orthorhombic La2Mg [Cmcm] (-0.5% biaxial strain in the (001) plane) was studied in MS1, where its density of states within about 0.2 eV of the Fermi energy equals 1.101 states/eV per atom. tetragonal GaNi2Ti3 [P4/mmm] was studied in HSE06 hybrid DFT, where its density of states within about 0.2 eV of the Fermi energy equals 0.635 states/eV per atom, its Voigt–Reuss–Hill shear modulus equals 45.59 GPa, its E_Hill equals 123.9 GPa, its second-order elastic constant C11 equals 194.2 GPa, its second-order elastic constant C12 equals 139.2 GPa and its second-order elastic constant C13 equals 106.1 GPa.